crystal & system & theory & remark & KIE (k$_{H}$/k$_{D}$) of the reverse reaction at 125 °C & KIE (k$_{H}$/k$_{D}$) of the reverse reaction at 400 °C \\
\hline
an O vacancy near the interface of amorphous HfO2 on amorphous In3GaZn2O8 & 1.2 Å into the amorphous In3GaZn2O8 from interface 1, total charge +1, reaction: H in the O vacancy → the vacancy + H on a nearby anion & r²SCAN + harmonic transition-state theory & one path at one site in one model; the products have a lower arrangement; only H's modes are counted; no tunnelling; not checked against measurements & 4.5 & 2.5 \\
missing O atom near the interface of amorphous SiO$_{2}$ with amorphous InGaZnO$_{4}$ & 6.3 Å into the amorphous InGaZnO4 from interface 2, total charge 0, reaction: the O vacancy + H2 → 2 H on its cations & r²SCAN + harmonic transition-state theory & one path at one site in one model; the products have a lower arrangement; only H's modes are counted, with one too many at the saddle; no tunnelling; not checked against measurements & 1.8 & 1.3 \\
Si dangling-bond defect (nearest neighbors: two O, one Si) near the Si$_{0.75}$Ge$_{0.25}$(110)/SiO$_{2}$ interface with the Si$_{0.75}$Ge$_{0.25}$ epitaxially strained to Si & 1.4 Å into the amorphous SiO2 from interface 1, total charge 0, reaction: Si-H + HF → Si-F + H2 & r²SCAN + harmonic transition-state theory & one path at one site in one model; the products have a lower arrangement; only H's modes are counted; no tunnelling; not checked against measurements & 2.1 & 2.0 \\
a C dangling bond (backed by three Si) near the interface of SiO2 on the polar faces of 4H-SiC (model 4) & 0.8 Å into the 4H-SiC from interface 2, the C face, (000-1), of 4H-SiC against SiO2, total charge 0, reaction: C• + H2 → C-H + H & r²SCAN + harmonic transition-state theory & one path at one site in one model; the products have a lower arrangement; only H's modes are counted; no tunnelling; the same calculation in HSE06 missed its lab check & 2.2 & 1.8 \\
dangling bond on an N atom bonded to three Ga, near Si$_{3}$N$_{4}$/polar-GaN interfaces & 0.8 Å into the GaN from interface 2, the N face, (000-1), of GaN against Si3N4, total charge 0, reaction: N-H + H′2 → N-H′ + HH′ & r²SCAN + harmonic transition-state theory & one path at one site in one model; an end point may not be fully relaxed; more than one step, with one saddle converged; only H's modes are counted; no tunnelling; not checked against measurements & 3.9 & 2.4 \\